Within DFT-HSE06, monoclinic LiSnN (C2/m, monoclinic) is found to have a calculated band gap with spin-orbit coupling of 0.00 eV.